{"compound": "process e⁻ + As(NH2)2 → As(NH2)⁻ + NH2 (DEA, gas phase)", "method": "CCSD(T)//ωB97X-D3(BJ)", "remark": "not checked against measurements", "thermochemical threshold at 0 K [eV]": 2.09}
{"compound": "gas-phase dissociative electron attachment e⁻ + ZrCl(OMe)2 → ZrCl(OMe)⁻ + OCH3", "method": "r²SCAN-D4//ωB97X-D3(BJ)", "remark": "not checked against measurements", "thermochemical threshold at 0 K [eV]": 4.25}
{"compound": "gas-phase dissociative electron attachment e⁻ + MgCpBr → MgBr⁻ + Cp", "method": "PBE0-D3(BJ)//ωB97X-D3(BJ)", "remark": "not checked against measurements", "thermochemical threshold at 0 K [eV]": 1.88}
{"compound": "process e⁻ + Co(CO)(NO) → Co(CO)⁻ + NO (DEA, gas phase)", "method": "B2GP-PLYP-D3(BJ)//ωB97X-D3(BJ)", "remark": "not checked against measurements", "thermochemical threshold at 0 K [eV]": 1.12}
{"compound": "gas-phase dissociative ionization e⁻ + SnF(dmamp) → SnF + dmamp⁺ (rearranged) + 2 e⁻", "system": "dmamp: 1-dimethylamino-2-methyl-2-propoxo", "method": "ωB97M-V//ωB97X-D3(BJ)", "remark": "not checked against measurements", "thermochemical threshold at 0 K [eV]": 8.98}
{"compound": "gas-phase dissociative electron attachment e⁻ + HfCl3(StBu) → HfCl3⁻ + StBu", "method": "ωB97M-V//ωB97X-D3(BJ)", "remark": "not checked against measurements", "thermochemical threshold at 0 K [eV]": 2.62}
{"compound": "gas-phase dissociative ionization e⁻ + HfCp → Hf⁺ + Cp + 2 e⁻", "method": "r²SCAN-D4//ωB97X-D3(BJ)", "remark": "not checked against measurements; an atom's spin-orbit lowering may be too small", "thermochemical threshold at 0 K [eV]": 10.80}
{"compound": "polar dissociation of an isolated MoF(NH2) molecule to MoF⁺ and NH2⁻ by electron impact", "method": "ωB97M-V//ωB97X-D3(BJ)", "remark": "not checked against measurements", "thermochemical threshold at 0 K [eV]": 10.67}
{"compound": "dissociative electron ionisation of an isolated PtCl2(CO)2 molecule into PtCl2(CO)⁺, neutral CO and 2 outgoing electrons", "method": "r²SCAN-D4//ωB97X-D3(BJ)", "remark": "not checked against measurements", "thermochemical threshold at 0 K [eV]": 11.55}
{"compound": "the gas-phase dissociative electron attachment e⁻ + SiHFBrI → SiHFI⁻ + Br", "method": "ωB97M-V//ωB97X-D3(BJ)", "remark": "not checked against measurements", "thermochemical threshold at 0 K [eV]": 1.50}
{"compound": "gas-phase dissociative ionization e⁻ + ZnCl2(NHMe2) → ZnCl(NHMe2) + Cl⁺ + 2 e⁻", "method": "ωB97M-V//ωB97X-D3(BJ)", "remark": "not checked against measurements", "thermochemical threshold at 0 K [eV]": 17.68}
{"compound": "process AsOBr3(g) + e⁻ → AsBr3(g) + O⁺(g) + 2e⁻", "method": "B2GP-PLYP-D3(BJ)//ωB97X-D3(BJ)", "remark": "not checked against measurements", "thermochemical threshold at 0 K [eV]": 16.67}
{"compound": "gas-phase dissociative ionization e⁻ + ZnMe(nBu) → ZnMe⁺ + nBu + 2 e⁻", "method": "r²SCAN-D4//ωB97X-D3(BJ)", "remark": "not checked against measurements", "thermochemical threshold at 0 K [eV]": 10.14}
{"compound": "the gas-phase ion-pair formation e⁻ + GaMe2(NSi2H6) → GaMe2⁺ + NSi2H6⁻ + e⁻", "method": "r²SCAN-D4//ωB97X-D3(BJ)", "remark": "not checked against measurements", "thermochemical threshold at 0 K [eV]": 7.20}
{"compound": "polar dissociation of an isolated LaI2(OH) molecule to LaI2⁺ and OH⁻ by electron impact", "method": "B2GP-PLYP-D3(BJ)//ωB97X-D3(BJ)", "remark": "not checked against measurements", "thermochemical threshold at 0 K [eV]": 9.49}
{"compound": "dipolar dissociation (DD) channel e⁻ + BH(OH2) → H⁻ + [B(OH2)]⁺ + e⁻ (gas phase)", "method": "r²SCAN-D4//ωB97X-D3(BJ)", "remark": "not checked against measurements; a structure keeps a stray imaginary mode; the neutral has a lower form", "thermochemical threshold at 0 K [eV]": 9.27}